DFT-PBEsol gives HfTiSi2O8 (I-4m2) a calculated band gap of 2.51 eV.
DFT-PBEsol predicts that Rb4 S4 Sn1 (P-43m) (with the lattice vectors of Cs4SnS4) has a calculated band gap of 1.85 eV.